Calculated properties

Calculations on AlNi (R$\bar{3}$m) with LDA (remark: doubtful) yield an average band velocity magnitude at E$_{F}$ of 4.308 10⁵ m/s.

With PBEsol, we obtain for CdTi (P4/nmm) (remark: doubtful) an average band velocity magnitude at E$_{F}$ of 3.740 10⁵ m/s.